Simulation summary

| compound | space group | case | functional | intrinsic (undoped) thermoelectric power at 600 K [μV K⁻¹] |
|---|---|---|---|---|
| CuBiTe$_2$ | P3m1, #156 | temperature: 600, bands: hse06 | Boltzmann transport at a constant relaxation time (r2SCAN's bands fitted to HSE06's, with spin-orbit coupling) | 37 |